Calculated properties

## NbCuZn in P-6m2, on the lattice of NbIrZn
PBEsol results
D(E) averaged from about 0.2 eV below to about 0.2 eV above E_F: 0.671 states/eV per atom
average electron speed at the Fermi level: 3.209 10⁵ m/s
direction-averaged Drude plasma frequency: 4.430 eV
intraband plasma energy for polarisation parallel to the c axis: 6.278 eV
direction-averaged ρλ: 10.64 10⁻¹⁶ Ω m²
basal-plane ρλ: 19.96 10⁻¹⁶ Ω m²

## LaIrSiC in P4/nmm
HSEsol results
calculated electronic band gap: 0.0 eV

## CdBeSSe in P-4m2
r2SCAN+D4 results
m_e*: 0.21 m0

## B2NP in I-42d
PET-MAD-S 1.6 (machine-learned potential) results
cell volume per atom: 9 Å³ per atom

## Cs4Sn3PbSb4 in P3m1, -1.6% biaxial strain in the (10-10) plane
HSE06 results
remark: without LO-TO splitting
ω_max(Γ): 167 cm^-1

## Hf2Ti3Rh in R-3m
SevenNet-l3i5 (machine-learned potential) results
cell volume per atom: 18 Å³ per atom

## MgLuNS in P4/mmm
r²SCAN results
reciprocal of the direction-averaged inverse hole effective mass: 0.342 m0

## SnHfS4 in R3m
MACE-MPA-0 (machine-learned potential) results
remark: doubtful: it includes the strain energy of another functional's geometry
E_f: -0.7 eV per atom

## La4Ga2Al in R-3m
HSE06 results
D(E) averaged from about 0.2 eV below to about 0.2 eV above E_F: 0.882 states/eV per atom

## Ti4InGeN2 in P-6m2
LDA results
cell volume per atom: 13 Å³ per atom

## zircon-type TiSiO4
PBEsol results
bulk modulus K: 238 GPa

## CaZnO2 in P3121
HISS results
Debye temperature Θ_D from the average sound velocity: 334.0 K